Simulation summary

Within DFT-r2SCAN, Cs2Sr2PBi (space group P4mm) (+3% biaxial strain in the (100) plane, other dimensions held) (remark: doubtful) is found to have a one-third of the trace of the high-frequency dielectric tensor of 5.701 and a zero-frequency electronic refractive index (directional average) of 2.388.
Within DFT-PBEsol, trigonal silver dicyanamide (AgC2N3) (shear strain of +4.5% between the [0001] and [11-20] directions) (remark: doubtful: the cell isn't fully relaxed) is found to have a one-third of the trace of the high-frequency dielectric tensor of 4.027 and a zero-frequency electronic refractive index (directional average) of 2.007.